formula; space group; system; theory; remark; ΔE_sub [eV]
RbGa3; F222; Si substituting for Ga (4-fold site), 1 in 18; PBE+D3; doubtful: it includes the strain energy of another functional's geometry; 0.78
Zn2SnGeN4; Pc; Ga substituting for Ge, 1 in 4; r2SCAN+SOC; -; 1.19
rock salt FNa; #225; Ba at the Na position, 1 of 16 replaced; MACE-MPA-0 (machine-learned potential); -; -1.07
Au5Sn; R32; In substituting for Sn, 1 in 4; r2SCAN; doubtful; -0.40
ordered W0.5Mo0.5STe; #156; As at the Te position (site 1 of 4), 1 of 12 replaced; SevenNet-0+D3(BJ) (machine-learned potential); -; 0.02
B4Mo; #71; Cd at the B position, 1 of 20 replaced; r2SCAN; doubtful: it includes the strain energy of another functional's geometry; 4.11
AlO6Sr2Ta; #12; Mg at the Al position, 1 of 4 replaced; PET-OMat-S (machine-learned potential); -; 2.22
Al2NbRu4Ti; #166; Sn at the Al position, 1 of 8 replaced; PBEsol; -; 0.72